DFT results

crystal & space group & system & functional & result \\
\hline
Ni3Fe & R-3m & -1% biaxial strain in the (0001) plane & SevenNet-0 (machine-learned potential) & E_strain 1.476 meV atom⁻¹; avg. in-plane stress (+ = tension) -2.198 GPa \\
Sb2S3 & - & 2D sheet, +1.2% uniaxial strain along the shortest lattice vector & DFT-PBE & E_strain 0.827 meV atom⁻¹; 2D uniaxial stress σ (positive in tension) 0.851 N/m \\
Pt-Pd-Au compound PtPdAu2 & P2/m, #10 & uniaxial strain ∥ [100]: +0.75% & PET-MAD-S 1.6 (machine-learned potential) & E_strain 0.271 meV atom⁻¹; axial stress under uniaxial loading (tensile positive) 0.715 GPa \\
Ge5Si7 & P3m1, #156 & -0.5% (10-10) biaxial strain & GFN1-xTB (tight binding) & E_strain 0.566 meV atom⁻¹; avg. in-plane stress (+ = tension) -0.786 GPa \\
ilmenite CoTiO3 & - & -1.5% (10-10) biaxial strain & rigid-ion Morse (force field) & E_strain 4.478 meV atom⁻¹; avg. in-plane stress (+ = tension) -4.638 GPa \\
vanadium manganese arsenide VMnAs & P4/nmm, #129 & +2.25% (100) biaxial strain & PET-OMat-S (machine-learned potential) & E_strain 6.275 meV atom⁻¹; avg. in-plane stress (+ = tension) 3.140 GPa \\
FeO & Fm-3m & +1.5% uniaxial strain along [111] & CHGNet 0.3.0 (machine-learned potential) & E_strain 0.289 meV atom⁻¹; axial stress under uniaxial loading (tensile positive) 0.749 GPa \\
TiGeO4 & P-421m, #113 & -2.25% biaxial (001) strain at constant perpendicular cell length & DFT-PBE & E_strain 15.72 meV atom⁻¹; avg. in-plane stress (+ = tension) -11.05 GPa \\